DFT results

Fe₃SSe₂ [P-6m2, no. 187], -1.6% strain applied along the [1-100] axis by PBE -> volume 15.1 Å³ per atom
KInCu₂O₄ (potassium indium copper oxide) [Amm2, no. 38] by PBE+D3 -> computed band gap 0.00 eV
Hf4Ti4Si5 [Cmmm] by PBE -> formation energy -0.29 eV per atom
indium nitride (InN) [P6₃/mmc, no. 194] by PET-OMat-S (machine-learned potential) -> energy relative to the wurtzite structure 374.8 meV/atom
NaCuSe (sodium copper selenide) [P4/nmm, no. 129] by r2SCAN -> elastic constant C33 72.94 GPa, elastic constant C44 22.94 GPa, Poisson's ratio (Hill average) 0.286, longitudinal speed of sound in a polycrystal 3.993 km/s, transverse speed of sound in a polycrystal 2.188 km/s, elastic Debye temperature 273.2 K
Zn3SiO5 [P4/nmm], +1% biaxial strain in the (001) plane, other dimensions held by PBE -> mean distance to the nearest neighbour 1.820 Å, shortest distance from Zn to its first shell of neighbours 1.920 Å, longest distance from Zn to its first shell of neighbours 2.409 Å
In₆P₃As₂Sb [P-4m2, no. 115] by PET-OMAD-S (machine-learned potential) -> shear modulus (Hill average) 25.13 GPa, Young's modulus (Hill average) 65.46 GPa, elastic constant C11 93.70 GPa, elastic constant C12 26.85 GPa, elastic constant C13 44.43 GPa, elastic constant C33 77.49 GPa
magnesium metavanadate (MgV₂O₆) [C2/m, no. 12] by PBE -> hole mass (harmonic mean over directions) 3.744 m_e